Computed values

| Formula | System | Method | Remark | Mixing enthalpy ΔH$_{mix}$ with respect to MoSTe and WSTe in the same 2D structure [meV per atom] |
|---|---|---|---|---|
| Mo$_2$WS$_3$Te$_3$ | 2D slab | PET-OMAD-S (machine-learned potential) | doubtful: the cell and its end members may not have kept one structure | -2.094 |
| MoW$_2$S$_3$Te$_3$ | 2D slab | GGA-PBEsol | doubtful: it includes the strain energy of another functional's geometry | -3.030 |